DFT results

Within optB88-vdW//r²SCAN+rVV10, the reaction [C5H4N]* + HfCl4 → Cl* + [C5H4N]HfCl3* at a full inhibitor layer of pyridine (bound by pyridine → C5H4N* + ½ H2; 4.6 per nm²) on Mo (110), bare (1.54 nm² supercell) (remark: not checked against measurements) is found to have a transition-state energy relative to the separated reactants of 0.61 eV, an activation energy from the adsorbed state of 1.09 eV and an energy change of reaction from isolated reactants to adsorbed products of -0.13 eV.
The reaction O-H* + MoO2Cl2 → O-MoO2Cl* + HCl at a full inhibitor layer of butylphosphonic acid (bound by BuPO3H2 + OH* → PC4H10O3* + H2O; 3.4 per nm²), less one molecule per cell, on a-SiO<sub>2</sub> (4.1 OH/nm²) (1.45 nm² supercell) was studied in r²SCAN+rVV10 (remark: not checked against measurements; an unconfirmed saddle; one patch of a glass that a learned potential made; the slab has a lower form), where its transition-state energy relative to the separated reactants equals -0.19 eV and its activation energy from the adsorbed state equals 1.05 eV.
The reaction O-H* + Ru(tmm)(CO)3 → O-Ru(CO)3(tmm·H)* (Ru(tmm)(CO)3 = tricarbonyl(trimethylenemethane)ruthenium) at a full inhibitor layer of (dimethylamino)trimethylsilane (bound by SiMe3(NMe2) + H* → SiC3H9* + C2H7N; 2.7 per nm²), less one molecule per cell, on amorphous Al2O3 with 7.2 OH per nm² (1.11 nm² cell) was studied in ωB97M-V//r²SCAN+rVV10 (remark: not checked against measurements; one patch of a glass that a learned potential made; the slab has a lower form), where its transition-state energy relative to the separated reactants equals 0.61 eV, its activation energy from the adsorbed state equals 1.46 eV, its inhibitor-induced shift in transition-state energy (inhibited minus uninhibited surface, each at its best site) equals -0.03 eV and its energy change of reaction from isolated reactants to adsorbed products equals -0.68 eV.
The reaction [C4H7O]* + Hf(NMe2)4 → NMe2* + [C4H7O]Hf(NMe2)3* (Hf(NMe2)4 = tetrakis(dimethylamido)hafnium) at a full inhibitor layer of butanal (bound by butanal → C4H7O* + ½ H2; 5.6 per nm²), less one molecule per cell, on bare TiN(100) slab (1.78 nm² supercell) was studied in r²SCAN+rVV10 (remark: not checked against measurements; an unconfirmed saddle), where its transition-state energy relative to the separated reactants equals 0.79 eV and its activation energy from the adsorbed state equals 1.63 eV.
Within rev-vdW-DF2//r²SCAN+rVV10, the reaction [C2H3O2]* + Mo(CO)6 → [C2H3O2]Mo(CO)5* + CO at a full inhibitor layer of acetic acid (bound by AcOH + NH2* → C2H3O2* + NH3; 4.3 per nm²) on amorphous Si3N4 with 4.3 NH2 and 4.3 NH per nm² (1.16 nm² cell) (remark: not checked against measurements; its edge-sharing tetrahedra may be unusually reactive; one patch of a glass that a learned potential made; the slab has a lower form) is found to have a transition-state energy relative to the separated reactants of 0.88 eV, an activation energy from the adsorbed state of 1.39 eV, an energy change of reaction from isolated reactants to adsorbed products of 0.61 eV and an E(separated products) − E(separated reactants) of 0.35 eV.
Within ωB97M-V//r²SCAN+rVV10, the reaction O-[C4H12NSi]* + HfCp2Me2 → O-Hf(C5H5)2Me* + [C4H12NSi]Me (HfCp2Me2 = bis(cyclopentadienyl)dimethylhafnium) at a full inhibitor layer of bis(dimethylamino)dimethylsilane (bound by SiMe2(NMe2)2 + H* → SiC4H12N* + C2H7N; 1.7 per nm²) on amorphous HfO2 with 6.7 OH per nm² (1.19 nm² cell) (remark: not checked against measurements; a higher saddle may lie on the way; from a constrained structure, not a true saddle; one patch of a glass that a learned potential made) is found to have a transition-state energy relative to the separated reactants of 2.55 eV and an activation energy from the adsorbed state of 3.31 eV.
Within r²SCAN+rVV10, the reaction HfCp(NMe2)3 → Hf(C5H5)(NMe2)2* + NMe2* (HfCp(NMe2)3 = (cyclopentadienyl)tris(dimethylamido)hafnium) at a full inhibitor layer of trimethylamine (bound by NMe3 → C3H8N* + ½ H2; 3.4 per nm²) on bare W(110) (1.48 nm² cell) (remark: not checked against measurements; from a constrained structure, not a true saddle) is found to have a transition-state energy relative to the separated reactants of 3.22 eV, an activation energy from the adsorbed state of 4.00 eV and an inhibitor-induced shift in transition-state energy (inhibited minus uninhibited surface, each at its best site) of 6.19 eV.
The reaction Ru(EtCp)2 → C14H17Ru* + H* (by C-H scission; Ru(EtCp)2 = bis(ethylcyclopentadienyl)ruthenium) at a full inhibitor layer of butylphosphonic acid (bound by BuPO3H2 → PC4H10O3* + ½ H2; 5.7 per nm²), less one molecule per cell, on bare Ru(0001) (1.57 nm² cell) was studied in optB88-vdW//r²SCAN+rVV10 (remark: not checked against measurements; the reference layer relaxed to a lower form), where its transition-state energy relative to the separated reactants equals 1.31 eV, its activation energy from the adsorbed state equals 2.26 eV, its inhibitor-induced shift in transition-state energy (inhibited minus uninhibited surface, each at its best site) equals 2.98 eV and its energy change of reaction from isolated reactants to adsorbed products equals 1.23 eV.
Within r²SCAN+rVV10, the reaction [C2H5S]* + Ru(tmm)(CO)3 → [C2H5S]Ru(tmm)(CO)2* + CO (Ru(tmm)(CO)3 = tricarbonyl(trimethylenemethane)ruthenium) at a full inhibitor layer of ethanethiol (bound by EtSH → C2H5S* + ½ H2; 6.1 per nm²), less one molecule per cell, on bare Cu(111) (1.48 nm² cell) (remark: not checked against measurements; from a constrained structure, not a true saddle) is found to have a transition-state energy relative to the separated reactants of 1.52 eV and an activation energy from the adsorbed state of 2.05 eV.
Within PBE0-D3(BJ) on r²SCAN+rVV10 geometries, the reaction Si-C + H2O → Si-OH + H-C of one molecule with one Si-C bond in SiBCN glass (H atomic fraction 8%, model stoichiometry Si<sub>28</sub>B<sub>24</sub>N<sub>54</sub>C<sub>8</sub>H<sub>10</sub>) (single typical site, bond length 2.01 Å, target Si coordination: 2 N and 2 C, leaving C coordination: 4 Si, angles to the bond at C: 91°, 115°, 117°) (remark: barely checked against measurements; the glass is a bond-switching model; this glass's gap and easiest reactions may be those of defects; probably about 0.2 eV too low, to judge by coupled cluster on molecules) is found to have a TS energy (relative to the isolated molecule and bare glass) of 3.81 eV and an E<sub>TS</sub> − E(lowest state of the molecule beside the bond) of 0.08 eV.
Within optB88-vdW//r²SCAN+rVV10, the reaction [C6H5N]H* + Hf(NMe2)4 → [C6H5N]Hf(NMe2)3* + HNMe2 (Hf(NMe2)4 = tetrakis(dimethylamido)hafnium) at a full inhibitor layer of aniline (bound by aniline + OH* → C6H6N* + H2O; 2.3 per nm²), less one molecule per cell, on hydroxylated m-ZrO<sub>2</sub>(-111) slab carrying 4.5 bridging OH per nm² (1.33 nm² supercell) (remark: not checked against measurements; the top may be a constrained point on the way into the layer) is found to have a transition-state energy relative to the separated reactants of -1.09 eV.
Within optB88-vdW//r²SCAN+rVV10, the reaction MoCl5 → MoCl4* + Cl* at a full inhibitor layer of (dimethylamino)trimethylsilane (bound by SiMe3(NMe2) + H* → SiC3H9* + C2H7N; 2.7 per nm²), less one molecule per cell, on amorphous WO<sub>3</sub> with 4.1 OH/nm² (model of the native oxide on W) (1.46 nm² supercell) (remark: not checked against measurements; from a constrained structure, not a true saddle; one patch of a glass that a learned potential made) is found to have a transition-state energy relative to the separated reactants of -0.69 eV, an activation energy from the adsorbed state of 0.30 eV and an inhibitor-induced shift in transition-state energy (inhibited minus uninhibited surface, each at its best site) of 0.12 eV.